Computed values

crystal  system  method  remark  result
clean (100)-oriented TiN surface  Zn atom (in C2H5Zn; bonded to C, and to 2 Ti of the surface) of the adsorbed product of the step ZnEt2 → ZnEt* + Et*, adsorbed at an areal density of 0.86/nm²  r2SCAN ΔSCF on r2SCAN+rVV10 geometries  its lab check passed, but had no case like this; its calibration, in a metal, may not carry over; the product may have lower forms  E_B(Zn 2p3/2) (E_F = 0, calibrated to one experimental line) 1021.42 eV
hydroxylated wurtzite ZnO(0001), with 5.6 bridging OH per nm²  surface Zn atom (bonded to 3 O, and to Cl of the adsorbate; 1.4 Å below the adsorbate-free surface's top heavy atom; Zn-O 1.92 to 1.96 Å, Zn-adsorbate Cl 2.41 Å) beside intact adsorbed HfCl4, coverage 0.92 per nm²  PBEsol ΔSCF on r2SCAN+rVV10 geometries  its lab check passed, but had no case like this; the slab has an unscreened polarization field; the slab's own field lowers the top's lines by roughly 0.2 eV against the substrate's; its calibration, in a metal, may not carry over; a bond of the surface opens  Zn 2p3/2 BE (vs. E_vac of the adsorbate-free surface, one-point calibration to experiment) 1024.46 eV
AlN(10-10) fully covered with Al-NH2 and N-H groups (one NH2 per top Al, one H per top N)  Zn atom (in C2H5Zn; bonded to C, and to 2 N of the surface) of the adsorbed product of the step N-H* + ZnEt2 → N-ZnEt* + C2H6, adsorbed at an areal density of 1.08/nm²  PBEsol ΔSCF on r2SCAN+rVV10 geometries  its lab check passed, but had no case like this; its calibration, in a metal, may not carry over; the product may have lower forms  Zn 2p3/2 BE (vs. E_vac of the adsorbate-free surface, one-point calibration to experiment) 1025.97 eV
zb-ZnS(110) with one H2S per outermost Zn, 1/3 dissociated into SH + H  surface Zn atom (bonded to 3 S, and to Br of the adsorbate; 2.0 Å below the adsorbate-free surface's top heavy atom) beside reacted HBr (split into Br (on Zn) and H (on S)), adsorbed at an areal density of 0.82/nm²  HSE06 ΔSCF on r2SCAN+rVV10 geometries  its lab check passed, but had no case like this; the surface is metastable, as it has a lower form; its calibration, in a metal, may not carry over; other products may be lower  Zn 2p3/2 BE (vs. E_vac of the adsorbate-free surface, one-point calibration to experiment) 1026.49 eV
(2×2)-O_hcp/Ru(0001) at θ_O = 0.25  Zn atom (bonded to 2 C, and to Ru of the surface) of intact adsorbed ZnEt2, adsorbed at an areal density of 0.57/nm²  RPBE ΔSCF on r2SCAN+rVV10 geometries  its lab check passed, but had no case like this; its calibration, in a metal, may not carry over; at best metastable, as a reacted form is lower  E_B(Zn 2p3/2) (E_F = 0, calibrated to one experimental line) 1021.31 eV